First-principles data

amorphous Ti0.33(Si,Ge)0.67 contact to Si0.5Ge0.5 (sample 2) with one Ge atom in the film (site 1, coordinated to 1 Ti and 4 Ge) replaced by Sn by HSE06 + SOC -> segregation energy from the bulk -0.24 eV, shift of the electron barrier -0.09 eV
O2 on clean Ru(0001) under +2% strain by the mean of r2SCAN and BEEF-vdW -> O2 dissociation barrier 0.00 eV, O2 dissociative adsorption energy -5.65 eV, work function before O2 arrives 5.02 eV
P for Si in plane 5 (site 8, with 4 Si as neighbours) at a contact of amorphous Ti0.50Si0.50 on Si, wide sample 1 by r2SCAN (our DFT code, unrelaxed, k points: 3) -> segregation energy from the bulk -0.19 eV, shift of the electron barrier -0.364 eV
oxygen on the (111) face of platinum subjected to -1.4% strain by the mean of r2SCAN and BEEF-vdW -> O adsorption energy at 1/4 ML -0.92 eV, energy of swapping the top two layers under oxygen 0.00 eV/atom
amorphous Ti0.50(Si,Ge)0.50 contact to Si0.5Ge0.5 with Si replaced by P at film site 21 (neighbouring atoms 6 Ti, 1 Ge and 1 Si, wide sample 3) by DFT-r2SCAN -> volume added by the dopant 1.71 Å³, energy left once the dopant is taken out 0.0018 eV, volume change left once the dopant is taken out, in size 0.029 Å³
Σ27(552) molybdenum grain boundary with sulfur occupying interstice 1 by HSE06 (our DFT code, on a learned potential's structure, coarse mesh) -> segregation energy per defect -3.20 eV, boundary energy 1.18 J/m²
Σ = 5 (100) twist boundary in copper with oxygen occupying interstice 2 by r2SCAN (our DFT code, on a learned potential's structure) -> specific resistance 0.516 fΩ m²
Sn in a void of the film (site 1, with 4 Ti and 5 Si as neighbours) at a contact of amorphous Ti0.50Si0.50 on Si, sample 23 by r2SCAN (VASP, relaxed) -> segregation energy from the bulk -0.31 eV, shift of the electron barrier -0.251 eV, volume added by the dopant 18.0 Å³
P hopping along O-Si⁴⁺-O at a Si(111)/SiO2 interface, model E (around 34: Si-O-Si 155° and 145°) at +3.7% strain with charge +1 by DFT-HSE06 -> formation energy relative to the atom in crystalline Si and a host with the same charge 1.94 eV, energy change in the hop -0.730 eV, migration barrier 1.58 eV
a-Ti0.50Si0.50/Si contact with Si-site In in the film (wide sample #10, site #10, neighbors 4 × Ti, 3 × Si) by r2SCAN (our DFT code, unrelaxed, k points: 3, spin orbit: False) -> segregation energy from the bulk -1.53 eV, shift of the electron barrier 0.012 eV
Ru (10-14) grain boundary with O at interstitial site 1 by DFT-r2SCAN -> segregation energy per defect -2.55 eV, boundary energy 0.36 J/m², excess volume 0.466 Å, specific resistance 0.618 fΩ m²
across-type hop 1 of one Si atom along Si³⁺–Ge–Si⁴⁺ at the Si(001)–SiO2 boundary (model A, 118° Si–O–Si bridge with its O replaced by Ge) by r2SCAN (CP2K, relaxed) -> energy change in the hop -0.590 eV
Ge hopping along Si³⁺-O-Si⁴⁺ at a Si(110)/SiO2 interface, model D (across 28: Si-O-Si 158°) by PET-MAD (a learned potential) -> energy change in the hop -0.05 eV
Mo Σ3(112) GB + O (interstitial, site 1) by DFT-r2SCAN -> segregation energy per defect -1.82 eV, boundary energy -1.72 J/m², excess volume 0.594 Å
oxygen adsorbed on a single atomic layer of aluminum on gold (111) subjected to +2% strain by HSE06 (our DFT code, free layers: 2, k points: 12, layers: 4) -> O adsorption energy from 1/2 to 1 ML -5.80 eV
a Σ17(410) grain boundary in Mo by DFT-r2SCAN -> boundary energy 2.162 J/m², excess volume 0.252 Å, specific resistance 0.794 fΩ m²
Se_Si defect at film site 1 of Si/a-Hf0.50Si0.50 interface sample 4 (coordination environment: 3 Hf, 3 Si) by DFT-r2SCAN -> volume added by the dopant 2.16 Å³, energy left once the dopant is taken out 0.00075 eV, volume change left once the dopant is taken out, in size 0.15 Å³
P for Si in plane 1 (site 1, with 1 Co and 3 Si as neighbours) at a contact of amorphous Co0.50Si0.50 on Si, sample 2 by DFT-r2SCAN -> volume added by the dopant 0.102 Å³, energy left once the dopant is taken out -0.00022 eV, volume change left once the dopant is taken out, in size 0.096 Å³
O on 2 ML Zn/Cu(111) under +2.7% strain by the mean of r2SCAN and BEEF-vdW (remark: the structure didn't stay intact) -> O adsorption energy at 1/4 ML -1.58 eV, O adsorption energy from 1/4 to 1/2 ML -1.31 eV, energy of swapping the top two layers under oxygen 0.00 eV/atom
oxygen on V(110), after 3 L of O2 at 350 K by kinetic Monte Carlo on BEEF-vdW (VASP) -> oxygen coverage 0.46 ML
Σ9(114) boundary in copper with carbon segregated to interstitial site 1 by r2SCAN (CP2K, on a learned potential's structure, mesh ang: 28, transmission mesh ang: 130) -> specific resistance 0.403 fΩ m²
Si-site B at the junction of amorphous Ti0.50Si0.50 with Si (sample no. 14, layer 1, site no. 3, local environment: 4 Ti, 2 Si) by DFT-r2SCAN -> volume added by the dopant -5.92 Å³, energy left once the dopant is taken out 0.0011 eV, volume change left once the dopant is taken out, in size 0.32 Å³
oxygen on Rh(111) at +1% strain by RPA (GPAW, free layers: 2, layers: 5) -> O adsorption energy at 1/4 ML -1.82 eV, O adsorption energy from 1/4 to 1/2 ML -1.50 eV
O2/Zr(0001) system without coadsorbates by the mean of r2SCAN and BEEF-vdW -> O2 dissociation barrier 0.00 eV, O2 dissociative adsorption energy -12.04 eV, work function before O2 arrives 4.28 eV